Computed values

When a C atom (bonded to 1 C at 1.58 Å and 3 Si at 1.91 to 1.95 Å; 1.7 Å from the defect's centre; 3.2 Å into the 4H-SiC from the interface at the C face (000-1) of 4H-SiC) at a Si vacancy (charge +1; spin moment 1 μB; 3.8 Å into the 4H-SiC from the interface at the C face (000-1) of 4H-SiC) in a stack of SiO2 on the polar faces of 4H-SiC is calculated with HSE06 ΔSCF (remark: atoms' shifts narrowly missed their lab check; one small model of the interface; the mean of any spin-split line; atoms move off their sites), the ΔEB(C 1s) relative to the mean EB inside the 4H-SiC without the defect is 1.23 eV.

When N on C's site next to interstitial H in 4H-SiC (space group P63mc) (in its lowest form at each charge) is calculated with DD-r2SCAN (remark: not checked against measurements), the Ω_rel at q = 0 is -0.2 Å3, the slope of the defect formation energy versus biaxial strain in the (001) plane (tensile positive) for charge state 0 is 30 meV/%, the strain sensitivity of the defect formation energy under [100] uniaxial tensile stress, signed minimum over orientations (q = 0) is 1 meV/% and the strain derivative of the defect formation energy for uniaxial stress along [100] (tensile strain positive), charge state 0, maximum over defect orientations is 34 meV/%.

When the reaction O-AlMeCl* + H2O2 → O-AlCl(OOH)* + CH4 (co-reactant's ligand exchange; following O-H* + AlMe2Cl → O-AlMeCl* + CH4; the grafted Al is bonded to one O and one OH of the surface) on (101) surface of α-cristobalite SiO₂ with 4.9 Q³ silanols per nm² (1.63 nm² cell) is calculated with r2SCAN+rVV10, the ΔZPE‡ relative to the adsorbed pre-reaction complex is -0.14 eV, the ΔZPE (separated reactants → transition state) is -0.07 eV, the zero-point vibrational energy (ZPVE) correction to the adsorption energy prior to reaction is 0.07 eV and the vibrational zero-point energy of the separated products relative to the separated reactants is 0.00 eV.

We ran r2SCAN on an added Bi atom in a-NbN (relaxed from the largest voids, mean over sites) (remark: a learned potential made the glass) and found that its Bader partial charge of bismuth at rest, not at the saddle point is -0.43 e, its atomic volume of Bi at its relaxed site from Bader analysis is 25.7 Å3, its magnetic moment of Bi at rest (not at a saddle point) is 0 Bohr magnetons and its shortest Bi–X distance (X = any atom), relaxed geometry is 2.64 Å.

When an O atom (bonded to 2 Si at 1.62 to 1.69 Å with an angle of 154°; 2.2 Å from the defect's centre; 1.9 Å into the Si from the interface) at a Si vacancy (charge -1; spin moment 1 μB; 2.1 Å into the Si from the interface) in a stack of SiO₂/Si(001) at 1.5% biaxial tensile strain is calculated with HSE06 ΔSCF (remark: atoms' shifts narrowly missed their lab check; one small model of the interface; the mean of any spin-split line; atoms move off their sites), the O 1s binding energy shift with respect to the same atom without the defect is -1.06 eV.

We ran rev-vdW-DF2 on the reaction Ir(C2H4)2(acac)(g) + 7 O3(g) → Ir(s) + 9 CO(g) + 15/2 H2(g) + 7 O2(g) (acac: acetylacetonate) (remark: this method missed its lab check, putting depositions too far uphill) and found that its reaction energy (electronic) is -11.92 eV, its reaction free energy at 200 °C with each gas at 1 bar is -24.29 eV, its reaction free energy at 300 °C with each gas at 1 bar is -26.49 eV and its reaction free energy at 400 °C with each gas at 1 bar is -28.68 eV.

We ran RPBE on r2SCAN geometries on Li on the Mo site in dimolybdenum nitride (Mo₂N) (space group I4₁/amd, no. 141) (remark: not checked against measurements; the host's order may not be its lowest; the perfect host can distort, which makes this less sure; may not be converged with the cell's size) and found that its defect formation energy of dissolved Li, chemical potentials fixed by bulk Li and bulk Mo is -1.22 eV.

We ran HSE06 on r2SCAN geometries on a Zn atom (neighbours O at 1.89, 1.93 and 1.98 Å; H at 1.74 Å; nearest metal Ga at 2.93 Å; 1.74 Å from the defect) at an O vacancy holding one H (charge 0; as H on metal; the missing O was bonded to 2 Ga and 1 Zn; nearest metals Ga at 1.8 Å, Zn at 2.0 Å, Ga at 2.2 Å, Ga at 2.6 Å and Ga at 2.8 Å) in amorphous Ga-Zn oxide (Ga:Zn = 5:1) (remark: a learned potential made the glass; it may ionize in a larger cell; this form is never the stable one in HSE06) and found that its s-channel spin population in the atom's projector augmented-wave sphere is 0.011 electrons, its p-projected spin density integrated over the atomic PAW sphere is 0.016 electrons and its d-orbital spin population in the atom's PAW sphere is 0.005 electrons.

We ran rev-vdW-DF2 on SiHI₂ on Si-terminated NiSi₂(111) with 15.6 preadsorbed Si atoms per nm² (1.15 nm² cell) (remark: the surface itself rearranges; the layer rearranges into a lower form than its reference) and found that its nearest-neighbour distance from adsorbate Si to surface Si is 2.35 Å, its I–Si bond length in the adsorbate is 2.48 Å and its Si–H bond length in the adsorbate is 1.49 Å.

When S at a subsurface interstitial site of the Si/Ti-terminated Ti₅Si₃(0001) surface (2.1 S atoms/nm², most stable site 2.15 to 4.3 Å deep) is calculated with BEEF-vdW on rescaled rev-vdW-DF2 geometries (remark: the same calculation in rev-vdW-DF2 missed its lab check on pure metals), the sulfur absorption energy from H₂S gas with release of H₂ gas (positive = endothermic) is -2.73 eV and the relative energy vs. surface S is 0.27 eV.

When the reaction Ni(tmeda)(C2H5)Cl* + H* → Ni(tmeda)Cl* + C2H6* on Al-terminated Ni2Al3(10-11) (tmeda: tetramethylethylenediamine) is calculated with harmonic transition-state theory on RPBE//rev-vdW-DF2, the base-10 logarithm of the per-site reverse rate constant in s⁻¹ at 300 °C and unit coverages is -8.6.

When an O atom (bonded to 4 Zn; 3.10 Å from the defect) at an O vacancy holding one H (charge -1; as H on metal; the missing O was bonded to 2 Ga and 1 Zn; nearest metals Ga at 1.7 Å, Zn at 1.9 Å, Ga at 2.5 Å, Zn at 3.2 Å and Ga at 3.3 Å) in a-InGaZnO (In:Ga:Zn = 1:3:6) is calculated with HSE06 on r2SCAN geometries (remark: such values missed their lab check; a learned potential made the glass; it may ionize in a larger cell; metals trap two of the electrons, and in HSE06 such forms are almost never as stable as charge +1), the ¹⁷O quadrupolar coupling constant C_Q is 1.27 MHz.

When the reaction Ge-Se + H2O → Ge-OH + H-Se of one molecule with one Ge-Se bond in amorphous phase of GeSe₂ (at one 2.4 Å bond picked as typical, with the attacked Ge bonded to 4 Se, and the leaving Se to 2 Ge at an angle of 101° to the bond) is calculated with r2SCAN on r2SCAN+rVV10 geometries (remark: not checked against measurements; a learned potential made the glass), the energy of the pre-reaction complex relative to the gas-phase molecule and the bare glass is -0.23 eV.

When polar orthorhombic (Pca21) Hf₀.₅Zr₀.₅O₂ with Ba on 6.25% of the cation sites and compensating vacancies on 3.12% of the O sites ((001) film at -2% biaxial strain, one quasi-random Hf15Zr15Ba2O62 cell, uniform polarization reversal with oxygen crossing the cation planes, through Pbcm) is calculated with PBEsol (remark: not checked against measurements), the polarization switching barrier is 114.6 meV per formula unit, the energy of the switched state referenced to the as-built state, dopants staying on the same sites is -0.4 meV per formula unit and the Psp (half the switching charge along c) is 58.6 μC cm⁻².

When an ordered monolayer of the thiol C11H22S (R-SH → RS* + ½ H2, R = undec-10-enyl) on clean rhodium (111) surface is calculated with BEEF-vdW on rev-vdW-DF2 geometries (remark: not checked against measurements; a small difference, which magnifies errors), the reaction energy ΔEr per molecule inserted into the monolayer (from 4.02 to 4.60 molecules/nm², negative if downhill) is -1.9 eV and the reaction energy ΔEr per molecule inserted into the monolayer (from 4.60 to 5.36 molecules/nm², negative if downhill) is -2.2 eV.

When an O atom (bonded to 4 In; 3.23 Å from the defect) at an O vacancy with one H 2.1 Å away (charge -1; as H on metal; the missing O was bonded to 2 In and 1 Ga; the metals nearest to the vacant site are Ga at 1.6 Å, In at 2.0 Å, In at 2.2 Å, In at 3.7 Å and Ga at 3.7 Å) in In-Ga-O in the amorphous phase (In:Ga at. ratio 1:1) is calculated with r2SCAN (remark: not checked against measurements; a learned potential made the glass; it may ionize in a larger cell; metals trap two of the electrons, and in HSE06 such forms are almost never as stable as charge +1; without the cell's charged background, about 0.2 eV higher per unit of positive charge; with the core hole its sign may differ), the ΔEB(O 1s, initial state) with respect to the pristine-film O average is 0.33 eV and the initial-state O 1s core-level shift (CLS) from the same atom's binding energy in the pristine structure is -0.10 eV.

When the gas-phase protolysis Hf(OH)Cl3 + H2O → Hf(OH)2Cl2 + HCl is calculated with r2SCAN-D4//ωB97X-D3(BJ) (remark: the same calculation in ωB97M-V missed its lab check on activation energies; the saddle lies below the separated products), the enthalpy of activation at 298 K (singlet pathway, from separated reactants) is 7.0 kJ mol⁻¹.

We ran rev-vdW-DF2 on the band of the bend of CH bonded to two C and Co (mixed with the C-C stretch of CH bonded to two C and Co; the 4th highest in wavenumber of 6 such; 2 modes per cell) at the reacting site after the step CoCp(CO)2 → Co(C5H5)(CO)* + CO* on pristine Ru(0001) (1.0 nm² cell) (remark: not checked against measurements; the product may have lower forms) and found that its out-of-plane IR intensity per cell is 0.5 km/mol.

We ran r2SCAN on an O atom (bonded to 2 Ga and 1 Zn; 3.73 Å from the defect) at an O vacancy (charge 0; the missing O was bonded to 3 Ga; nearest metals Ga at 1.6 Å, Ga at 1.7 Å, Zn at 3.4 Å, Zn at 3.4 Å and Ga at 3.5 Å) in amorphous Ga-Zn oxide (Ga:Zn = 2:1) (remark: not checked against measurements; a learned potential made the glass; includes a lasting rearrangement of the glass; with the core hole its sign may differ) and found that its ΔEB(O 1s, initial state) with respect to the pristine-film O average is -0.43 eV and its initial-state O 1s core-level shift (CLS) from the same atom's binding energy in the pristine structure is 0.02 eV.

We ran r2SCAN on HSE06 geometries on vanadium on the Hf site in hafnon (hafnium orthosilicate) (charge -1, spin 1, about Cs symmetry, nucleus: O with 1 Si at 1.59 Å and 1 Hf at 2.00 Å, 2.7 Å from the atom with the most spin) (remark: in a test radical the isotropic part was over 25% off the all-electron value) and found that its isotropic part of the ¹⁷O hyperfine tensor is -8.22 MHz and its ¹⁷O dipolar hyperfine coupling T (A∥ = a_iso + 2T) is -1.93 MHz.

We ran binary-encounter-Bethe (BEB) theory on G0W0 levels//ωB97X-D3(BJ) on gaseous SiF4(NH3) (name: amminetetrafluorosilicon) (remark: not checked against measurements) and found that its electron impact energy at maximum σ_ion is 108 eV.

When Be on the Ga site in β-gallium(III) oxide (charge 0, spin 1/2, on the Ga site with 4 O at a mean 1.84 Å, about Cs symmetry, nucleus: Ga with 4 O at 1.83 to 1.88 Å, 4.38 Å from the atom with the most spin) is calculated with HSE06, the CQ(⁶⁹Ga) is 18.0 MHz, the ηQ is 0.47 and the net spin within the atom's Voronoi cell is 0.000 electrons.

We ran G0W0@ωB97X-D3(BJ)//ωB97X-D3(BJ) on gaseous GaMe2(hmds) (name: (bis(trimethylsilyl)amido)dimethylgallium) and found that its BE of occupied level 1 (levels counted from the highest, degeneracies grouped) is 8.6 eV.

When an ordered monolayer of the amine C6H7N (R-NH2 → RNH2*, R = phenyl) on bare tetragonal SrTiO3(001), SrO-ended (2.2 molecules per nm², 2 per cell) is calculated with rev-vdW-DF2 (remark: this kind of calculation missed its lab check; protons moved, so the layer isn't quite the equation's product), the z_max(molecules) − z_max(uncoated surface), excluding H atoms is 3.9 Å.